Computed values

Sc4ZrN5 [I4/m], (310) surface by r2SCAN meta-GGA -> work function 2.4 eV
TaSe3(10-2) slab [P21/m] by r2SCAN+rVV10 -> work function 5.4 eV
half-Heusler RuNbSb(110) slab by r2SCAN meta-GGA -> work function 4.2 eV
Zr3C2Cl2(0001) slab [R-3m] by r2SCAN meta-GGA -> work function 4.2 eV
Al3CuSc2(02-21) slab [R-3m] by r2SCAN meta-GGA -> work function 3.9 eV
TiTaN2 [P-6m2], (11-20) surface by r2SCAN meta-GGA -> work function 4.2 eV
eta2-CuAl [C2/m], (201) surface by RPBE -> work function 4.2 eV
GaPd12Te20Cl3(0001) slab [P-3m1] by r2SCAN+rVV10 -> work function 6.1 eV